Calculated properties

zincblende InP, Cr substituting for In / DD-RSH-CAM (remark: may be too deep; this method missed its lab check on levels) / ZPL of the conduction-band-to-defect transition (initial charge state 0): 0.87 eV
B-Nb2O5 in C2/c, Cl on O's site, on the 8f site with 2 Nb neighbours at a mean 1.94 Å / DD-RSH-CAM (remark: a lower state may be missing; this method missed its lab check on levels) / E_ZPL (hole capture, initial charge 0): 4.07 eV / Franck-Condon shift dFC for capture of a hole by a center of charge 0: 0.89 eV / mean phonon energy ħω for hole capture at q = 0: 85 meV / lower-bound Huang-Rhys factor for capture of a hole by the defect with charge 0: 10.4 / ΔEb (classical, nonradiative hole capture, q = 0): 2.85 eV / luminescence peak if a centre of charge 0 captures a hole radiatively: 3.18 eV
zinc-blende GeSi in F-43m, H on Ge's site / DD-RSH-CAM / ZPL of the conduction-band-to-defect transition (initial charge state 0): 0.72 eV / structural relaxation energy after a defect of charge 0 captures an electron: 0.27 eV / ⟨ħω⟩ (e⁻ capture, initial q = 0): 29 meV / lower-bound estimate of the Huang–Rhys parameter S for electron trapping in charge state 0: 9.4 / classical NMP barrier (e⁻ capture, initial charge state 0): 0.18 eV / luminescence peak if a centre of charge 0 captures an electron radiatively: 0.44 eV
rhombohedral YOF in R3̄m, no. 166, As at an interstitial site / r²SCAN with HSE06 band edges (remark: a lower state may be missing) / E_ZPL (hole capture, initial charge -1): 3.48 eV / Franck-Condon shift dFC for capture of a hole by a center of charge -1: 1.25 eV / mean phonon energy ħω for hole capture at q = -1: 45 meV / ΔEb (classical, nonradiative hole capture, q = -1): 0.99 eV / full width at half maximum of the emission band at 300 K for hole capture at charge -1: 0.67 eV
2H-MoS₂ in P6₃/mmc, no. 194, Si substituting for S / DD-RSH-CAM (remark: not converged with the cell's size) / ZPL of the conduction-band-to-defect transition (initial charge state 0): 1.00 eV / structural relaxation energy after a defect of charge 0 captures an electron: 0.09 eV / ⟨ħω⟩ (e⁻ capture, initial q = 0): 41 meV / lower-bound estimate of the Huang–Rhys parameter S for electron trapping in charge state 0: 2.2 / classical NMP barrier (e⁻ capture, initial charge state 0): 2.27 eV / luminescence peak if a centre of charge 0 captures an electron radiatively: 0.91 eV
wurtzite CdS in P6₃mc, no. 186, Cr at an interstitial site / DD-RSH-CAM (remark: a lower state may be missing; this method missed its lab check on levels) / E_ZPL (hole capture, initial charge +1): 1.91 eV / Franck-Condon shift dFC for capture of a hole by a center of charge +1: 0.84 eV / mean phonon energy ħω for hole capture at q = +1: 23 meV / lower-bound Huang-Rhys factor for capture of a hole by the defect with charge +1: 36.0 / ΔEb (classical, nonradiative hole capture, q = +1): 0.34 eV / luminescence peak if a centre of charge +1 captures a hole radiatively: 1.06 eV
4H-SiC, B substituting for C, lattice site of multiplicity 2 and Wyckoff letter a, bonded to 4 Si, bond lengths averaging 1.89 Å / r²SCAN with HSE06 band edges (remark: this method missed its lab check on levels) / ZPL of the conduction-band-to-defect transition (initial charge state 0): 2.29 eV / structural relaxation energy after a defect of charge 0 captures an electron: 0.22 eV / ⟨ħω⟩ (e⁻ capture, initial q = 0): 89 meV / lower-bound estimate of the Huang–Rhys parameter S for electron trapping in charge state 0: 2.5 / classical NMP barrier (e⁻ capture, initial charge state 0): 4.85 eV / luminescence band width at 300 K for capture of an electron by the defect with charge 0: 0.34 eV
C in Fd3̄m, no. 227, Ru at an interstitial site / DD-RSH-CAM (remark: a lower state may be missing; not converged with the cell's size; this method missed its lab check on levels) / ZPL of the conduction-band-to-defect transition (initial charge state +1): 3.08 eV / structural relaxation energy after a defect of charge +1 captures an electron: 0.13 eV / ⟨ħω⟩ (e⁻ capture, initial q = +1): 105 meV / lower-bound estimate of the Huang–Rhys parameter S for electron trapping in charge state +1: 1.2 / classical NMP barrier (e⁻ capture, initial charge state +1): 16.68 eV / luminescence peak if a centre of charge +1 captures an electron radiatively: 2.95 eV
CaF2 in Fm-3m, interstitial Ni / HSE (remark: a lower state may be missing; this method missed its lab check on levels) / ZPL of the conduction-band-to-defect transition (initial charge state +2): 4.73 eV / structural relaxation energy after a defect of charge +2 captures an electron: 2.12 eV / ⟨ħω⟩ (e⁻ capture, initial q = +2): 48 meV / lower-bound estimate of the Huang–Rhys parameter S for electron trapping in charge state +2: 43.8 / classical NMP barrier (e⁻ capture, initial charge state +2): 0.81 eV / luminescence peak if a centre of charge +2 captures an electron radiatively: 2.61 eV
alpha-Al2O3 in R-3c, Ca on Al's site / HSE (remark: a lower state may be missing; a charge may not be stable; not checked against measurements) / ZPL of the conduction-band-to-defect transition (initial charge state 0): 7.16 eV / structural relaxation energy after a defect of charge 0 captures an electron: 1.65 eV / ⟨ħω⟩ (e⁻ capture, initial q = 0): 88 meV / lower-bound estimate of the Huang–Rhys parameter S for electron trapping in charge state 0: 18.8 / classical NMP barrier (e⁻ capture, initial charge state 0): 4.62 eV / luminescence peak if a centre of charge 0 captures an electron radiatively: 5.52 eV
B4 ZnO, Sb substituting for Zn / DD-RSH-CAM (remark: a charge may not be stable) / E_ZPL (hole capture, initial charge +2): 2.33 eV / Franck-Condon shift dFC for capture of a hole by a center of charge +2: 0.99 eV / mean phonon energy ħω for hole capture at q = +2: 74 meV / lower-bound Huang-Rhys factor for capture of a hole by the defect with charge +2: 13.3 / ΔEb (classical, nonradiative hole capture, q = +2): 0.45 eV / luminescence peak if a centre of charge +2 captures a hole radiatively: 1.34 eV
2H-WS₂, H substituting for S / r²SCAN+rVV10 with HSE06 band edges (remark: this method missed its lab check on levels) / E_ZPL (hole capture, initial charge -1): 1.03 eV / Franck-Condon shift dFC for capture of a hole by a center of charge -1: 0.16 eV / mean phonon energy ħω for hole capture at q = -1: 56 meV / ΔEb (classical, nonradiative hole capture, q = -1): 1.23 eV / full width at half maximum of the emission band at 300 K for hole capture at charge -1: 0.25 eV
Ge-I, S on a lattice site / r²SCAN with HSE06 band edges (remark: an unsure finite-size correction; this method missed its lab check on levels) / E_ZPL (hole capture, initial charge 0): 0.45 eV / Franck-Condon shift dFC for capture of a hole by a center of charge 0: 0.12 eV / mean phonon energy ħω for hole capture at q = 0: 23 meV / lower-bound Huang-Rhys factor for capture of a hole by the defect with charge 0: 5.1 / ΔEb (classical, nonradiative hole capture, q = 0): 0.24 eV / full width at half maximum of the emission band at 300 K for hole capture at charge 0: 0.19 eV
tetragonal ZrO₂, Cr at an interstitial site / HSE (remark: a lower state may be missing; this method missed its lab check on levels) / E_ZPL (hole capture, initial charge +2): 3.89 eV / Franck-Condon shift dFC for capture of a hole by a center of charge +2: 1.02 eV / mean phonon energy ħω for hole capture at q = +2: 64 meV / lower-bound Huang-Rhys factor for capture of a hole by the defect with charge +2: 16.0 / ΔEb (classical, nonradiative hole capture, q = +2): 2.02 eV / luminescence peak if a centre of charge +2 captures a hole radiatively: 2.87 eV
GeSi₃ in P4̄m2, no. 115, Br substituting for Ge, chemically ordered alloy / HSE (remark: a charge may not be stable; this method missed its lab check on levels) / ZPL of the conduction-band-to-defect transition (initial charge state +2): 0.68 eV / structural relaxation energy after a defect of charge +2 captures an electron: 0.02 eV / luminescence peak if a centre of charge +2 captures an electron radiatively: 0.66 eV / luminescence band width at 300 K for capture of an electron by the defect with charge +2: 0.08 eV
h-BN in P63/mmc, interstitial O / DD-RSH-CAM (remark: a lower state may be missing; this method missed its lab check on levels) / ZPL of the conduction-band-to-defect transition (initial charge state 0): 3.41 eV / structural relaxation energy after a defect of charge 0 captures an electron: 3.22 eV / ⟨ħω⟩ (e⁻ capture, initial q = 0): 55 meV / lower-bound estimate of the Huang–Rhys parameter S for electron trapping in charge state 0: 58.7 / classical NMP barrier (e⁻ capture, initial charge state 0): 0.00 eV
HfZrO₄ in P2₁, no. 4, As substituting for O, ordered alloy, Wyckoff position 2a, neighbors: 2 Zr + 1 Hf + 1 O, mean distance 2.21 Å / r²SCAN with HSE06 band edges (remark: a charge may not be stable; this method missed its lab check on levels) / E_ZPL (hole capture, initial charge -1): 3.29 eV / Franck-Condon shift dFC for capture of a hole by a center of charge -1: 0.89 eV / mean phonon energy ħω for hole capture at q = -1: 58 meV / lower-bound Huang-Rhys factor for capture of a hole by the defect with charge -1: 15.4 / ΔEb (classical, nonradiative hole capture, q = -1): 1.61 eV / full width at half maximum of the emission band at 300 K for hole capture at charge -1: 0.60 eV
alpha-TeO₂ in P4₁2₁2, no. 92, Nb substituting for Te / r²SCAN with HSE06 band edges (remark: this method missed its lab check on levels) / E_ZPL (hole capture, initial charge -1): 2.49 eV / Franck-Condon shift dFC for capture of a hole by a center of charge -1: 0.83 eV / mean phonon energy ħω for hole capture at q = -1: 47 meV / lower-bound Huang-Rhys factor for capture of a hole by the defect with charge -1: 17.8 / ΔEb (classical, nonradiative hole capture, q = -1): 0.84 eV / full width at half maximum of the emission band at 300 K for hole capture at charge -1: 0.55 eV
In₃AlAs₄ in P4̄3m, no. 215, Ta substituting for Al, chemically ordered alloy / HSE / ZPL of the conduction-band-to-defect transition (initial charge state +2): 0.57 eV / structural relaxation energy after a defect of charge +2 captures an electron: 0.10 eV / ⟨ħω⟩ (e⁻ capture, initial q = +2): 24 meV / lower-bound estimate of the Huang–Rhys parameter S for electron trapping in charge state +2: 4.1 / classical NMP barrier (e⁻ capture, initial charge state +2): 0.55 eV / luminescence peak if a centre of charge +2 captures an electron radiatively: 0.47 eV
As₂Se₃ in C2/m, no. 12, B substituting for As, Wyckoff position 4i, 6-fold coordinated by Se, average bond length 2.69 Å / r²SCAN+rVV10 with HSE06 band edges (remark: this method missed its lab check on levels) / ZPL of the conduction-band-to-defect transition (initial charge state -1): 0.74 eV
alpha-Si3N4 in P31c, Rh on Si's site, on the 6c site with 4 N neighbours at a mean 1.74 Å / r²SCAN with HSE06 band edges / ZPL of the conduction-band-to-defect transition (initial charge state 0): 3.25 eV / structural relaxation energy after a defect of charge 0 captures an electron: 0.69 eV / ⟨ħω⟩ (e⁻ capture, initial q = 0): 99 meV / lower-bound estimate of the Huang–Rhys parameter S for electron trapping in charge state 0: 6.9 / classical NMP barrier (e⁻ capture, initial charge state 0): 2.39 eV / luminescence band width at 300 K for capture of an electron by the defect with charge 0: 0.63 eV
Y₃Al₅O₁₂ garnet, Cl substituting for O / DD-RSH-CAM (remark: a lower state may be missing; a charge may not be stable; this method missed its lab check on levels) / E_ZPL (hole capture, initial charge 0): 7.21 eV / Franck-Condon shift dFC for capture of a hole by a center of charge 0: 1.06 eV / mean phonon energy ħω for hole capture at q = 0: 63 meV / lower-bound Huang-Rhys factor for capture of a hole by the defect with charge 0: 16.8 / ΔEb (classical, nonradiative hole capture, q = 0): 8.92 eV / luminescence peak if a centre of charge 0 captures a hole radiatively: 6.15 eV
bixbyite In₂O₃, Mn substituting for In, Wyckoff 24d, CN = 6 (O), d_avg = 2.19 Å / DD-RSH-CAM (remark: a lower state may be missing; this method missed its lab check on levels) / ZPL of the conduction-band-to-defect transition (initial charge state +1): 2.23 eV / structural relaxation energy after a defect of charge +1 captures an electron: 1.47 eV / ⟨ħω⟩ (e⁻ capture, initial q = +1): 63 meV / lower-bound estimate of the Huang–Rhys parameter S for electron trapping in charge state +1: 23.3 / classical NMP barrier (e⁻ capture, initial charge state +1): 0.10 eV
ferroelectric LiNbO₃ in R3c, no. 161, Hf substituting for Li / HSE / E_ZPL (hole capture, initial charge +2): 4.32 eV / Franck-Condon shift dFC for capture of a hole by a center of charge +2: 0.58 eV / mean phonon energy ħω for hole capture at q = +2: 88 meV / lower-bound Huang-Rhys factor for capture of a hole by the defect with charge +2: 6.6 / ΔEb (classical, nonradiative hole capture, q = +2): 6.08 eV / luminescence peak if a centre of charge +2 captures a hole radiatively: 3.75 eV